Relaxed structures from a DFT study of the reaction Si-H* + InCl3 → Si-InCl2* + HCl (ligand exchange on a hydrogen-ended surface) on Si(100)-(2×1), with one H on each dimer atom

They can include metastable forms, forms that only their symmetry keeps from distorting, and reference structures, such as a clean host or a free molecule. Many lattices were held, and may come from another functional. Learned potentials proposed many of the starting structures, and made any amorphous part.

A slab (3 Cl, 24 H, 1 In and 56 Si atoms), relaxed in r2SCAN+rVV10 with the first 32 atoms held:
84
Lattice="10.8715 0 0 0 10.8715 0 0 0 25" pbc="T T F"
H 0.806 0.806 6.005
H 6.239 0.804 6
H 1.912 1.912 6.005
H 7.35 1.914 6
H 3.524 3.524 6.005
H 8.957 3.522 6
H 4.63 4.63 6.005
H 10.068 4.632 6
H 0.804 6.239 6
H 6.242 6.242 6.005
H 7.348 7.348 6.005
H 1.914 7.35 6
H 3.522 8.957 6
H 8.959 8.959 6.005
H 4.632 10.068 6
H 10.066 10.066 6.005
Si 0 0 6.928
Si 5.436 0 6.928
Si 2.718 2.718 6.928
Si 8.154 2.718 6.928
Si 0 5.436 6.928
Si 5.436 5.436 6.928
Si 2.718 8.154 6.928
Si 8.154 8.154 6.928
Si 4.077 1.359 8.287
Si 9.513 1.359 8.287
Si 1.359 4.077 8.287
Si 6.795 4.077 8.287
Si 4.077 6.795 8.287
Si 9.513 6.795 8.287
Si 1.359 9.513 8.287
Si 6.795 9.513 8.287
Si 8.127 0.027 9.64
Si 5.459 2.694 9.641
Si 10.847 2.741 9.647
Si 8.178 5.411 9.647
Si 2.697 5.455 9.644
Si 0.023 8.128 9.639
Si 5.417 8.176 9.642
Si 2.738 10.854 9.631
Si 1.371 1.365 10.912
Si 4.082 4.072 10.918
Si 6.795 6.795 10.926
Si 9.525 9.53 10.905
Si 6.798 1.364 11.085
Si 9.5 4.067 11.094
Si 1.353 6.789 11.079
Si 4.067 9.513 11.063
Si 0.02 0 12.221
Si 2.726 2.715 12.238
Si 5.452 5.414 12.238
Si 8.19 8.161 12.224
Si 5.387 0.041 12.466
Si 8.138 2.713 12.515
Si 10.86 5.433 12.483
Si 2.721 8.15 12.463
Si 6.693 9.305 13.601
Si 9.627 1.287 13.708
Si 1.424 3.995 13.711
Si 4.123 6.685 13.689
Si 9.422 6.871 13.731
Si 1.313 9.595 13.704
Si 3.996 1.456 13.768
Si 6.709 4.143 13.772
H 7.473 10.106 14.763
Si 0.529 2.208 14.95
Si 3.187 4.935 14.933
Si 2.217 0.5 14.958
Si 4.898 3.254 14.989
Si 7.639 5.943 14.962
Si 5.882 7.576 14.955
Si 10.454 8.605 14.95
Si 8.987 10.474 15.209
H 0.158 2.576 16.341
H 2.801 5.355 16.31
H 5.51 8.02 16.321
H 0 8.177 16.315
H 2.55 0.105 16.352
H 5.208 2.942 16.402
H 8.026 5.643 16.363
Cl 5.535 0.05 16.766
Cl 8.128 2.896 16.988
In 7.825 0.547 17.358
Cl 8.413 10.686 19.489

A slab (3 Cl, 24 H, 1 In and 56 Si atoms), relaxed in r2SCAN+rVV10 with the first 32 atoms held:
84
Lattice="10.8715 0 0 0 10.8715 0 0 0 25" pbc="T T F"
H 0.806 0.806 6.005
H 6.239 0.804 6
H 1.912 1.912 6.005
H 7.35 1.914 6
H 3.524 3.524 6.005
H 8.957 3.522 6
H 4.63 4.63 6.005
H 10.068 4.632 6
H 0.804 6.239 6
H 6.242 6.242 6.005
H 7.348 7.348 6.005
H 1.914 7.35 6
H 3.522 8.957 6
H 8.959 8.959 6.005
H 4.632 10.068 6
H 10.066 10.066 6.005
Si 0 0 6.928
Si 5.436 0 6.928
Si 2.718 2.718 6.928
Si 8.154 2.718 6.928
Si 0 5.436 6.928
Si 5.436 5.436 6.928
Si 2.718 8.154 6.928
Si 8.154 8.154 6.928
Si 4.077 1.359 8.287
Si 9.513 1.359 8.287
Si 1.359 4.077 8.287
Si 6.795 4.077 8.287
Si 4.077 6.795 8.287
Si 9.513 6.795 8.287
Si 1.359 9.513 8.287
Si 6.795 9.513 8.287
Si 8.127 0.025 9.642
Si 5.456 2.696 9.643
Si 10.847 2.742 9.641
Si 8.176 5.414 9.642
Si 2.697 5.458 9.644
Si 0.022 8.129 9.641
Si 5.414 8.176 9.643
Si 2.745 10.849 9.638
Si 1.367 1.362 10.905
Si 4.078 4.077 10.921
Si 6.792 6.791 10.919
Si 9.509 9.511 10.912
Si 6.793 1.364 11.084
Si 9.507 4.075 11.082
Si 1.358 6.794 11.08
Si 4.08 9.515 11.081
Si 0.008 0.001 12.209
Si 2.716 2.717 12.232
Si 5.442 5.428 12.241
Si 8.153 8.15 12.231
Si 5.43 0.011 12.487
Si 8.145 2.723 12.49
Si 10.867 5.434 12.477
Si 2.718 8.157 12.476
Si 9.6 1.284 13.692
Si 3.993 1.44 13.734
Si 1.427 4 13.717
Si 4.141 6.714 13.715
Si 9.432 6.865 13.721
Si 6.868 9.442 13.718
Si 1.283 9.593 13.706
Si 6.711 4.147 13.754
Si 2.196 0.507 14.935
Si 0.499 2.209 14.935
Si 3.207 4.933 14.94
Si 5.951 7.629 14.908
Si 10.379 8.65 14.927
Si 8.689 10.355 14.904
Si 4.905 3.232 14.96
Si 7.658 5.933 14.96
H 2.541 0.117 16.332
H 0.116 2.569 16.331
H 2.822 5.322 16.327
H 5.565 7.999 16.321
H 10.748 8.292 16.327
H 5.238 2.867 16.362
H 8.024 5.6 16.363
H 5.485 9.539 16.928
In 8.239 0.359 17.254
Cl 5.425 10.758 17.391
Cl 7.971 2.699 17.49
Cl 8.772 10.204 19.284

A slab (3 Cl, 24 H, 1 In and 56 Si atoms), relaxed in r2SCAN+rVV10 with the first 32 atoms held:
84
Lattice="10.8715 0 0 0 10.8715 0 0 0 25" pbc="T T F"
H 0.806 0.806 6.005
H 6.239 0.804 6
H 1.912 1.912 6.005
H 7.35 1.914 6
H 3.524 3.524 6.005
H 8.957 3.522 6
H 4.63 4.63 6.005
H 10.068 4.632 6
H 0.804 6.239 6
H 6.242 6.242 6.005
H 7.348 7.348 6.005
H 1.914 7.35 6
H 3.522 8.957 6
H 8.959 8.959 6.005
H 4.632 10.068 6
H 10.066 10.066 6.005
Si 0 0 6.928
Si 5.436 0 6.928
Si 2.718 2.718 6.928
Si 8.154 2.718 6.928
Si 0 5.436 6.928
Si 5.436 5.436 6.928
Si 2.718 8.154 6.928
Si 8.154 8.154 6.928
Si 4.077 1.359 8.287
Si 9.513 1.359 8.287
Si 1.359 4.077 8.287
Si 6.795 4.077 8.287
Si 4.077 6.795 8.287
Si 9.513 6.795 8.287
Si 1.359 9.513 8.287
Si 6.795 9.513 8.287
Si 8.128 0.026 9.642
Si 5.459 2.695 9.643
Si 10.847 2.74 9.641
Si 8.176 5.413 9.641
Si 2.698 5.456 9.642
Si 0.022 8.131 9.642
Si 5.414 8.178 9.641
Si 2.74 10.85 9.642
Si 1.361 1.363 10.915
Si 4.079 4.074 10.919
Si 6.792 6.793 10.915
Si 9.508 9.516 10.914
Si 6.795 1.361 11.086
Si 9.505 4.07 11.079
Si 1.36 6.794 11.077
Si 4.083 9.52 11.079
Si 10.869 0.003 12.227
Si 2.724 2.711 12.235
Si 5.443 5.429 12.233
Si 8.151 8.155 12.229
Si 5.43 0.014 12.491
Si 8.14 2.724 12.494
Si 10.87 5.425 12.466
Si 2.728 8.155 12.466
Si 9.603 1.312 13.728
Si 4 1.441 13.748
Si 1.432 4 13.71
Si 6.711 4.155 13.749
Si 4.154 6.721 13.708
Si 9.431 6.851 13.701
Si 6.84 9.423 13.726
Si 1.301 9.593 13.699
Si 8.72 10.302 14.82
Si 2.207 0.5 14.945
Si 3.205 4.95 14.925
Si 7.65 5.949 14.946
Si 5.936 7.63 14.95
Si 10.413 8.611 14.903
Si 0.527 2.214 14.951
Si 4.9 3.253 14.955
H 2.535 0.103 16.341
H 0.168 2.587 16.346
H 2.824 5.333 16.316
H 8.043 5.623 16.343
H 5.559 7.993 16.343
H 10.74 8.285 16.321
H 8.452 10.568 16.316
H 5.225 2.926 16.366
Cl 8.129 2.848 17.092
Cl 5.317 0.046 17.17
In 7.476 0.707 17.75
Cl 8.51 10.604 19.575

A slab (3 Cl, 24 H, 1 In and 56 Si atoms), relaxed in r2SCAN+rVV10 with the first 32 atoms held:
84
Lattice="10.8715 0 0 0 10.8715 0 0 0 25" pbc="T T F"
H 0.806 0.806 6.005
H 6.239 0.804 6
H 1.912 1.912 6.005
H 7.35 1.914 6
H 3.524 3.524 6.005
H 8.957 3.522 6
H 4.63 4.63 6.005
H 10.068 4.632 6
H 0.804 6.239 6
H 6.242 6.242 6.005
H 7.348 7.348 6.005
H 1.914 7.35 6
H 3.522 8.957 6
H 8.959 8.959 6.005
H 4.632 10.068 6
H 10.066 10.066 6.005
Si 0 0 6.928
Si 5.436 0 6.928
Si 2.718 2.718 6.928
Si 8.154 2.718 6.928
Si 0 5.436 6.928
Si 5.436 5.436 6.928
Si 2.718 8.154 6.928
Si 8.154 8.154 6.928
Si 4.077 1.359 8.287
Si 9.513 1.359 8.287
Si 1.359 4.077 8.287
Si 6.795 4.077 8.287
Si 4.077 6.795 8.287
Si 9.513 6.795 8.287
Si 1.359 9.513 8.287
Si 6.795 9.513 8.287
Si 8.131 0.022 9.643
Si 5.459 2.694 9.641
Si 10.848 2.741 9.642
Si 8.178 5.413 9.64
Si 2.694 5.46 9.643
Si 0.023 8.13 9.643
Si 5.412 8.178 9.641
Si 2.741 10.848 9.64
Si 1.362 1.361 10.912
Si 4.076 4.076 10.912
Si 6.792 6.791 10.911
Si 9.512 9.512 10.918
Si 6.796 1.359 11.082
Si 9.513 4.079 11.081
Si 1.358 6.797 11.085
Si 4.074 9.511 11.081
Si 2.719 2.719 12.228
Si 5.435 5.432 12.226
Si 8.155 8.144 12.228
Si 0.01 10.868 12.227
Si 5.427 0.006 12.478
Si 8.147 2.727 12.48
Si 0 5.434 12.484
Si 2.719 8.153 12.487
Si 9.612 1.312 13.707
Si 3.995 1.438 13.723
Si 1.439 3.999 13.72
Si 6.713 4.158 13.725
Si 4.156 6.712 13.718
Si 9.428 6.861 13.727
Si 6.84 9.413 13.708
Si 1.291 9.596 13.73
Si 8.685 10.34 14.824
Si 4.929 3.223 14.946
Si 3.227 4.928 14.942
Si 10.385 8.637 14.941
Si 2.218 0.509 14.959
Si 0.52 2.218 14.959
Si 7.643 5.935 14.959
Si 5.933 7.633 14.958
H 8.221 10.804 16.216
H 2.625 0.127 16.339
H 0.119 2.623 16.334
H 5.309 2.839 16.336
H 2.846 5.31 16.332
H 8.024 5.532 16.341
H 5.522 8.031 16.331
H 10.732 8.284 16.343
Cl 0.073 0.023 18.165
Cl 8.103 8.116 18.163
In 8.675 10.372 18.173
Cl 7.172 1.067 18.981

A slab (3 Cl, 24 H, 1 In and 56 Si atoms), relaxed in r2SCAN+rVV10 with the first 32 atoms held:
84
Lattice="10.8715 0 0 0 10.8715 0 0 0 25" pbc="T T F"
H 0.806 0.806 6.006
H 6.239 0.804 6
H 1.912 1.912 6.006
H 7.35 1.914 6
H 3.524 3.524 6.006
H 8.957 3.522 6
H 4.63 4.63 6.006
H 10.068 4.632 6
H 0.804 6.239 6
H 6.242 6.242 6.006
H 7.348 7.348 6.006
H 1.914 7.35 6
H 3.522 8.957 6
H 8.959 8.959 6.006
H 4.632 10.068 6
H 10.066 10.066 6.006
Si 0 0 6.928
Si 5.436 0 6.928
Si 2.718 2.718 6.928
Si 8.154 2.718 6.928
Si 0 5.436 6.928
Si 5.436 5.436 6.928
Si 2.718 8.154 6.928
Si 8.154 8.154 6.928
Si 4.077 1.359 8.287
Si 9.513 1.359 8.287
Si 1.359 4.077 8.287
Si 6.795 4.077 8.287
Si 4.077 6.795 8.287
Si 9.513 6.795 8.287
Si 1.359 9.513 8.287
Si 6.795 9.513 8.287
Si 8.133 0.026 9.643
Si 5.462 2.696 9.642
Si 10.846 2.74 9.643
Si 8.178 5.409 9.641
Si 2.697 5.459 9.643
Si 0.025 8.132 9.643
Si 5.412 8.177 9.641
Si 2.737 10.849 9.642
Si 1.355 1.359 10.919
Si 4.082 4.078 10.915
Si 6.789 6.785 10.91
Si 9.517 9.518 10.916
Si 6.802 1.366 11.084
Si 9.509 4.073 11.084
Si 1.36 6.795 11.082
Si 4.072 9.512 11.078
Si 0 0.002 12.248
Si 2.721 2.718 12.222
Si 5.441 5.429 12.241
Si 8.159 8.142 12.209
Si 5.428 0.013 12.466
Si 8.149 2.727 12.503
Si 0.001 5.429 12.476
Si 2.72 8.153 12.485
Si 9.608 1.315 13.749
Si 3.999 1.44 13.716
Si 1.44 3.998 13.71
Si 4.153 6.717 13.722
Si 9.431 6.86 13.708
Si 6.842 9.417 13.678
Si 1.295 9.592 13.734
Si 6.714 4.156 13.755
Si 8.684 10.312 14.821
Si 3.217 4.93 14.938
Si 5.939 7.65 14.941
Si 10.387 8.625 14.935
Si 2.232 0.505 14.955
Si 0.545 2.218 14.965
Si 4.914 3.224 14.954
Si 7.646 5.958 14.952
H 8.175 10.594 16.249
H 2.639 0.127 16.336
H 0.201 2.637 16.348
H 2.828 5.309 16.327
H 5.57 8.064 16.325
H 10.7 8.268 16.346
H 5.247 2.835 16.352
H 8.035 5.637 16.352
Cl 8.185 2.879 17.177
In 8.615 0.721 17.961
Cl 10.846 0.093 18.171
Cl 6.987 10.553 19.237

A slab (2 Cl, 23 H, 1 In and 56 Si atoms), relaxed in r2SCAN+rVV10 with the first 32 atoms held:
82
Lattice="10.8715 0 0 0 10.8715 0 0 0 25" pbc="T T F"
H 0.806 0.806 6.005
H 6.239 0.804 6
H 1.912 1.912 6.005
H 7.35 1.914 6
H 3.524 3.524 6.005
H 8.957 3.522 6
H 4.63 4.63 6.005
H 10.068 4.632 6
H 0.804 6.239 6
H 6.242 6.242 6.005
H 7.348 7.348 6.005
H 1.914 7.35 6
H 3.522 8.957 6
H 8.959 8.959 6.005
H 4.632 10.068 6
H 10.066 10.066 6.005
Si 0 0 6.928
Si 5.436 0 6.928
Si 2.718 2.718 6.928
Si 8.154 2.718 6.928
Si 0 5.436 6.928
Si 5.436 5.436 6.928
Si 2.718 8.154 6.928
Si 8.154 8.154 6.928
Si 4.077 1.359 8.287
Si 9.513 1.359 8.287
Si 1.359 4.077 8.287
Si 6.795 4.077 8.287
Si 4.077 6.795 8.287
Si 9.513 6.795 8.287
Si 1.359 9.513 8.287
Si 6.795 9.513 8.287
Si 8.13 0.024 9.642
Si 5.458 2.696 9.642
Si 10.847 2.742 9.642
Si 8.177 5.412 9.64
Si 2.696 5.458 9.644
Si 0.024 8.129 9.641
Si 5.414 8.175 9.643
Si 2.743 10.847 9.639
Si 1.364 1.361 10.908
Si 4.078 4.078 10.919
Si 6.792 6.787 10.915
Si 9.512 9.512 10.912
Si 6.795 1.363 11.082
Si 9.51 4.078 11.083
Si 1.359 6.795 11.083
Si 4.075 9.51 11.082
Si 2.715 2.72 12.229
Si 5.44 5.43 12.24
Si 8.156 8.146 12.222
Si 0.007 10.87 12.217
Si 5.431 0.006 12.477
Si 8.146 2.727 12.486
Si 10.87 5.435 12.483
Si 2.719 8.151 12.485
Si 9.605 1.297 13.696
Si 3.997 1.439 13.721
Si 1.435 4.001 13.723
Si 6.716 4.153 13.746
Si 4.155 6.716 13.727
Si 9.425 6.864 13.724
Si 6.856 9.421 13.701
Si 1.284 9.595 13.718
Si 2.21 0.508 14.94
Si 0.509 2.211 14.943
Si 3.22 4.931 14.945
Si 10.371 8.65 14.934
Si 8.674 10.359 14.872
Si 4.918 3.224 14.951
Si 7.645 5.944 14.963
Si 5.941 7.647 14.951
H 2.586 0.126 16.332
H 0.12 2.574 16.335
H 5.27 2.836 16.346
H 2.838 5.309 16.336
H 5.567 8.056 16.337
H 10.729 8.299 16.338
H 8.033 5.583 16.354
In 7.955 0.31 17.171
Cl 8.061 2.617 17.638
Cl 7.047 10.005 18.968

A slab (2 Cl, 23 H, 1 In and 56 Si atoms), relaxed in r2SCAN+rVV10 with the first 32 atoms held:
82
Lattice="10.8715 0 0 0 10.8715 0 0 0 25" pbc="T T F"
H 0.806 0.806 6.005
H 6.239 0.804 6
H 1.912 1.912 6.005
H 7.35 1.914 6
H 3.524 3.524 6.005
H 8.957 3.522 6
H 4.63 4.63 6.005
H 10.068 4.632 6
H 0.804 6.239 6
H 6.242 6.242 6.005
H 7.348 7.348 6.005
H 1.914 7.35 6
H 3.522 8.957 6
H 8.959 8.959 6.005
H 4.632 10.068 6
H 10.066 10.066 6.005
Si 0 0 6.928
Si 5.436 0 6.928
Si 2.718 2.718 6.928
Si 8.154 2.718 6.928
Si 0 5.436 6.928
Si 5.436 5.436 6.928
Si 2.718 8.154 6.928
Si 8.154 8.154 6.928
Si 4.077 1.359 8.287
Si 9.513 1.359 8.287
Si 1.359 4.077 8.287
Si 6.795 4.077 8.287
Si 4.077 6.795 8.287
Si 9.513 6.795 8.287
Si 1.359 9.513 8.287
Si 6.795 9.513 8.287
Si 8.129 0.024 9.642
Si 5.457 2.696 9.643
Si 10.85 2.74 9.643
Si 8.178 5.41 9.639
Si 2.695 5.458 9.644
Si 0.024 8.13 9.641
Si 5.412 8.179 9.642
Si 2.742 10.848 9.641
Si 1.367 1.363 10.916
Si 4.074 4.074 10.92
Si 6.793 6.789 10.907
Si 9.512 9.512 10.911
Si 6.791 1.359 11.082
Si 9.513 4.077 11.081
Si 1.36 6.796 11.083
Si 4.075 9.514 11.083
Si 2.723 2.714 12.244
Si 5.435 5.438 12.226
Si 8.155 8.144 12.217
Si 0.007 10.869 12.22
Si 5.427 0.008 12.485
Si 8.146 2.723 12.478
Si 0.002 5.434 12.483
Si 2.718 8.156 12.485
Si 9.605 1.298 13.7
Si 4.002 1.437 13.75
Si 1.435 4 13.728
Si 6.714 4.159 13.721
Si 4.154 6.718 13.721
Si 9.432 6.867 13.717
Si 6.855 9.419 13.695
Si 1.288 9.601 13.722
Si 3.223 4.936 14.944
Si 7.646 5.943 14.94
Si 5.942 7.643 14.942
Si 10.375 8.655 14.931
Si 8.666 10.352 14.867
Si 2.209 0.508 14.964
Si 0.506 2.212 14.951
Si 4.93 3.238 14.952
H 0.093 2.582 16.337
H 5.317 2.895 16.348
H 2.846 5.32 16.335
H 8.027 5.572 16.334
H 5.579 8.032 16.335
H 10.729 8.297 16.335
H 2.565 0.117 16.356
In 7.841 0.186 17.169
Cl 5.527 0.117 17.613
Cl 9.029 1.002 19.002

A slab (2 Cl, 23 H, 1 In and 56 Si atoms), relaxed in r2SCAN+rVV10 with the first 32 atoms held:
82
Lattice="10.8715 0 0 0 10.8715 0 0 0 25" pbc="T T F"
H 0.806 0.806 6.005
H 6.239 0.804 6
H 1.912 1.912 6.005
H 7.35 1.914 6
H 3.524 3.524 6.005
H 8.957 3.522 6
H 4.63 4.63 6.005
H 10.068 4.632 6
H 0.804 6.239 6
H 6.242 6.242 6.005
H 7.348 7.348 6.005
H 1.914 7.35 6
H 3.522 8.957 6
H 8.959 8.959 6.005
H 4.632 10.068 6
H 10.066 10.066 6.005
Si 0 0 6.928
Si 5.436 0 6.928
Si 2.718 2.718 6.928
Si 8.154 2.718 6.928
Si 0 5.436 6.928
Si 5.436 5.436 6.928
Si 2.718 8.154 6.928
Si 8.154 8.154 6.928
Si 4.077 1.359 8.287
Si 9.513 1.359 8.287
Si 1.359 4.077 8.287
Si 6.795 4.077 8.287
Si 4.077 6.795 8.287
Si 9.513 6.795 8.287
Si 1.359 9.513 8.287
Si 6.795 9.513 8.287
Si 8.129 0.024 9.642
Si 5.457 2.696 9.643
Si 10.85 2.74 9.643
Si 8.178 5.41 9.639
Si 2.695 5.458 9.644
Si 0.024 8.13 9.641
Si 5.412 8.179 9.642
Si 2.742 10.848 9.641
Si 1.367 1.363 10.916
Si 4.074 4.074 10.92
Si 6.793 6.789 10.906
Si 9.512 9.512 10.911
Si 6.791 1.359 11.082
Si 9.513 4.077 11.081
Si 1.36 6.796 11.084
Si 4.075 9.515 11.083
Si 2.723 2.713 12.244
Si 5.435 5.438 12.226
Si 8.155 8.145 12.216
Si 0.007 10.869 12.22
Si 5.426 0.008 12.486
Si 8.147 2.723 12.479
Si 0.002 5.434 12.482
Si 2.719 8.156 12.485
Si 9.605 1.298 13.7
Si 1.435 4 13.727
Si 6.714 4.159 13.721
Si 4.154 6.719 13.721
Si 9.431 6.868 13.717
Si 6.856 9.419 13.695
Si 1.288 9.602 13.722
Si 4 1.436 13.75
Si 3.222 4.937 14.943
Si 7.645 5.944 14.94
Si 5.943 7.643 14.942
Si 10.374 8.654 14.93
Si 8.666 10.352 14.869
Si 2.207 0.508 14.964
Si 0.506 2.212 14.951
Si 4.928 3.239 14.951
H 0.095 2.582 16.337
H 5.314 2.899 16.348
H 2.844 5.32 16.333
H 8.027 5.575 16.335
H 5.582 8.03 16.335
H 10.728 8.296 16.334
H 2.561 0.116 16.356
In 7.829 0.186 17.165
Cl 5.508 0.082 17.576
Cl 8.961 1.069 19.001

A slab (2 Cl, 23 H, 1 In and 56 Si atoms), relaxed in r2SCAN+rVV10 with the first 32 atoms held:
82
Lattice="10.8715 0 0 0 10.8715 0 0 0 25" pbc="T T F"
H 0.806 0.806 6.006
H 6.239 0.804 6
H 1.912 1.912 6.006
H 7.35 1.914 6
H 3.524 3.524 6.006
H 8.957 3.522 6
H 4.63 4.63 6.006
H 10.068 4.632 6
H 0.804 6.239 6
H 6.242 6.242 6.006
H 7.348 7.348 6.006
H 1.914 7.35 6
H 3.522 8.957 6
H 8.959 8.959 6.006
H 4.632 10.068 6
H 10.066 10.066 6.006
Si 0 0 6.928
Si 5.436 0 6.928
Si 2.718 2.718 6.928
Si 8.154 2.718 6.928
Si 0 5.436 6.928
Si 5.436 5.436 6.928
Si 2.718 8.154 6.928
Si 8.154 8.154 6.928
Si 4.077 1.359 8.287
Si 9.513 1.359 8.287
Si 1.359 4.077 8.287
Si 6.795 4.077 8.287
Si 4.077 6.795 8.287
Si 9.513 6.795 8.287
Si 1.359 9.513 8.287
Si 6.795 9.513 8.287
Si 8.13 0.024 9.642
Si 5.458 2.696 9.642
Si 10.849 2.742 9.645
Si 8.178 5.411 9.64
Si 2.696 5.458 9.645
Si 0.025 8.129 9.641
Si 5.412 8.177 9.645
Si 2.742 10.848 9.64
Si 1.367 1.362 10.913
Si 4.077 4.075 10.919
Si 6.792 6.787 10.913
Si 9.513 9.511 10.91
Si 6.794 1.362 11.081
Si 9.513 4.082 11.085
Si 1.359 6.795 11.085
Si 4.071 9.511 11.085
Si 2.72 2.717 12.237
Si 5.437 5.432 12.235
Si 8.158 8.144 12.219
Si 0.008 10.867 12.218
Si 5.428 0.006 12.477
Si 8.148 2.726 12.481
Si 0.001 5.44 12.49
Si 2.714 8.152 12.492
Si 9.605 1.297 13.693
Si 3.999 1.434 13.733
Si 1.437 3.999 13.727
Si 6.718 4.155 13.736
Si 4.155 6.715 13.727
Si 9.426 6.872 13.731
Si 6.855 9.418 13.691
Si 1.279 9.599 13.731
Si 0.508 2.21 14.947
Si 3.224 4.929 14.949
Si 5.942 7.645 14.947
Si 8.655 10.369 14.874
Si 2.211 0.509 14.955
Si 4.927 3.225 14.951
Si 7.643 5.943 14.957
Si 10.363 8.661 14.955
H 2.58 0.125 16.347
H 0.114 2.58 16.335
H 5.303 2.846 16.345
H 2.847 5.307 16.342
H 8.026 5.575 16.349
H 5.57 8.043 16.334
H 10.718 8.307 16.358
In 7.604 0.553 16.945
Cl 8.241 2.642 17.813
Cl 5.551 10.787 17.891

A slab (2 Cl, 23 H, 1 In and 56 Si atoms), relaxed in r2SCAN+rVV10 with the first 32 atoms held:
82
Lattice="10.8715 0 0 0 10.8715 0 0 0 25" pbc="T T F"
H 0.806 0.806 6.005
H 6.239 0.804 6
H 1.912 1.912 6.005
H 7.35 1.914 6
H 3.524 3.524 6.005
H 8.957 3.522 6
H 4.63 4.63 6.005
H 10.068 4.632 6
H 0.804 6.239 6
H 6.242 6.242 6.005
H 7.348 7.348 6.005
H 1.914 7.35 6
H 3.522 8.957 6
H 8.959 8.959 6.005
H 4.632 10.068 6
H 10.066 10.066 6.005
Si 0 0 6.928
Si 5.436 0 6.928
Si 2.718 2.718 6.928
Si 8.154 2.718 6.928
Si 0 5.436 6.928
Si 5.436 5.436 6.928
Si 2.718 8.154 6.928
Si 8.154 8.154 6.928
Si 4.077 1.359 8.287
Si 9.513 1.359 8.287
Si 1.359 4.077 8.287
Si 6.795 4.077 8.287
Si 4.077 6.795 8.287
Si 9.513 6.795 8.287
Si 1.359 9.513 8.287
Si 6.795 9.513 8.287
Si 8.13 0.024 9.642
Si 5.457 2.696 9.643
Si 10.847 2.742 9.642
Si 8.177 5.412 9.64
Si 2.696 5.458 9.644
Si 0.024 8.129 9.641
Si 5.414 8.175 9.643
Si 2.744 10.847 9.639
Si 1.365 1.361 10.907
Si 4.079 4.078 10.92
Si 6.792 6.788 10.915
Si 9.512 9.511 10.911
Si 6.796 1.363 11.082
Si 9.51 4.078 11.082
Si 1.359 6.794 11.083
Si 4.076 9.51 11.081
Si 2.715 2.72 12.229
Si 5.441 5.43 12.241
Si 8.156 8.147 12.223
Si 0.009 10.87 12.214
Si 5.431 0.007 12.477
Si 8.146 2.727 12.486
Si 10.87 5.435 12.483
Si 2.72 8.151 12.484
Si 9.607 1.296 13.693
Si 3.996 1.439 13.72
Si 1.434 4.001 13.723
Si 6.716 4.153 13.748
Si 4.155 6.717 13.726
Si 9.424 6.864 13.722
Si 6.853 9.421 13.702
Si 1.285 9.594 13.715
Si 2.21 0.507 14.939
Si 0.51 2.209 14.942
Si 3.219 4.931 14.943
Si 10.372 8.651 14.93
Si 8.673 10.359 14.867
Si 4.916 3.225 14.951
Si 7.645 5.945 14.964
Si 5.941 7.645 14.951
H 2.58 0.123 16.332
H 0.118 2.566 16.335
H 5.258 2.838 16.348
H 2.837 5.311 16.334
H 5.572 8.057 16.337
H 10.733 8.298 16.333
H 8.036 5.589 16.356
In 7.996 0.325 17.172
Cl 8.064 2.644 17.59
Cl 7.228 10.031 19.039
